DFT results

- W3TaSi8 (Cmmm): PBE (remark: doubtful: the k-mesh, or the interpolation on it, may be too coarse) electronic density of states near the Fermi level (within about 0.4 eV) 0.229 states/eV per atom
- MoW2TaS8 (Pmm2): rVV10 electronic density of states near the Fermi level (within about 0.4 eV) 0.217 states/eV per atom
- La3TiAl2O9 (P4/mmm): LDA electronic density of states near the Fermi level (within about 0.4 eV) 0.188 states/eV per atom, maximum local spin moment 0.000 μB
- MoWTi2S8 (P3m1), +3.6% shear, axes [1-100] and [11-20]: rev-vdW-DF2 electronic density of states near the Fermi level (within about 0.4 eV) 0.201 states/eV per atom, energy difference ΔE with respect to the unstrained lattice 4.786 meV atom⁻¹, τ_shear 2.345 GPa
- NiRu5Ge3Si3 (Imm2), under uniaxial strain of +2.4% in the [010] direction: rSCAN electronic density of states near the Fermi level (within about 0.4 eV) 0.396 states/eV per atom
- Ni2PtGeSi2 (Pm), with the lattice vectors of CoNi2GeSi2: PBEsol electronic density of states near the Fermi level (within about 0.4 eV) 0.258 states/eV per atom
- Nb5Hf3N8 (Fmm2), -3% (001) biaxial strain: PBE (remark: doubtful: the average over energy may be far from the value at the Fermi level itself, and can even change the other way) electronic density of states near the Fermi level (within about 0.4 eV) 0.324 states/eV per atom
- Co8IrTa2Zr (Cm): LDA electronic density of states near the Fermi level (within about 0.4 eV) 1.200 states/eV per atom
- Co2TaZr2Si3 (Cmc21), -0.8% (001) biaxial strain: r²SCAN electronic density of states near the Fermi level (within about 0.4 eV) 0.597 states/eV per atom
- Hf3O8 (Cmmm): LDA (remark: doubtful) electronic density of states near the Fermi level (within about 0.4 eV) 1.077 states/eV per atom
- Nb2TaTi3C6 (P-6m2): PBEsol electronic density of states near the Fermi level (within about 0.4 eV) 0.432 states/eV per atom
- Sn6C (P-31c), on the lattice of Sn6O: rev-vdW-DF2 (remark: doubtful) electronic density of states near the Fermi level (within about 0.4 eV) 0.523 states/eV per atom
- Mo3Nb3CN5 (P4mm), on the lattice of Ta3Nb3CN5: PBEsol electronic density of states near the Fermi level (within about 0.4 eV) 0.468 states/eV per atom
- AlTa3C2 MAX phase, +1.5% (10-10) biaxial strain, out-of-plane dimension fixed: optB88-vdW electronic density of states near the Fermi level (within about 0.4 eV) 0.216 states/eV per atom
- simple cubic Bi: LDA (remark: doubtful) electronic density of states near the Fermi level (within about 0.4 eV) 0.596 states/eV per atom, ΔE (vs. R-3m phase) 36.17 meV atom⁻¹, bare c-axis plasma frequency ωp,c 11.49 eV, basal-plane ρλ 6.548 10⁻¹⁶ Ω m², c-axis resistivity–mean free path product 6.717 10⁻¹⁶ Ω m²
- In3PSb2 (Fmmm): PBE (remark: doubtful: the cell's symmetry or starting geometry may have kept it from a lower structure) electronic density of states near the Fermi level (within about 0.4 eV) 0.553 states/eV per atom
- NbVO4 (Pc): PBEsol electronic density of states near the Fermi level (within about 0.4 eV) 0.403 states/eV per atom, degree of spin polarisation around EF 68.77 %, maximum local spin moment 1.621 μB
- Co2Ta9S6 (P-62m), +0.75% (0001) biaxial strain: RPBE electronic density of states near the Fermi level (within about 0.4 eV) 0.501 states/eV per atom
- NiCoMn2 (Pmmm), -1.5% (001) biaxial strain, out-of-plane dimension fixed: PBEsol electronic density of states near the Fermi level (within about 0.4 eV) 1.252 states/eV per atom, maximum local spin moment 1.989 μB, average in-plane stress (tensile positive) -8.626 GPa
- CaMgTe2Se8 (I-4), at 2 GPa: PBEsol electronic density of states near the Fermi level (within about 0.4 eV) 0.447 states/eV per atom
- TaTiZr2Si8 (P2), +2.25% shear, axes [100] and [010]: PBEsol electronic density of states near the Fermi level (within about 0.4 eV) 0.260 states/eV per atom, energy difference ΔE with respect to the unstrained lattice 2.130 meV atom⁻¹, τ_shear 2.013 GPa
- Ti3Nb5N8 (P2/m): PBEsol (remark: doubtful: the average over energy may be far from the value at the Fermi level itself, and can even change the other way) electronic density of states near the Fermi level (within about 0.4 eV) 0.443 states/eV per atom
- Sb3O7F (Cmmm): PBE (remark: doubtful) electronic density of states near the Fermi level (within about 0.4 eV) 0.073 states/eV per atom
- BiCoMn (Pnma): r2SCAN+rVV10 electronic density of states near the Fermi level (within about 0.4 eV) 0.537 states/eV per atom, degree of spin polarisation around EF -10.44 %, maximum local spin moment 3.749 μB
- Al3B5N8 (P3m1), at 2 GPa: PBE+D3(BJ) electronic density of states near the Fermi level (within about 0.4 eV) 0.188 states/eV per atom
- Mo3TiS8 (P-6m2), -1% (0001) biaxial strain: rev-vdW-DF2 (remark: doubtful: the average over energy may be far from the value at the Fermi level itself, and can even change the other way) electronic density of states near the Fermi level (within about 0.4 eV) 0.134 states/eV per atom
- Ti2GeSi3 (P2/c): r²SCAN electronic density of states near the Fermi level (within about 0.4 eV) 0.341 states/eV per atom
- CoTiSi (Pnma), under uniaxial strain of +1.5% in the [010] direction: optB88-vdW electronic density of states near the Fermi level (within about 0.4 eV) 0.819 states/eV per atom
- Sc2Ge2Te5 (P3m1): LDA electronic density of states near the Fermi level (within about 0.4 eV) 0.208 states/eV per atom
- Ga3As2Sb (P2/m): PBEsol electronic density of states near the Fermi level (within about 0.4 eV) 0.495 states/eV per atom
- Sc7Cl10 (C2/m), -0.5% (001) biaxial strain: PBEsol electronic density of states near the Fermi level (within about 0.4 eV) 0.565 states/eV per atom, energy difference ΔE with respect to the unstrained lattice 0.205 meV atom⁻¹, average in-plane stress (tensile positive) -0.285 GPa
- SnCdAu10 (C2): r²SCAN electronic density of states near the Fermi level (within about 0.4 eV) 0.278 states/eV per atom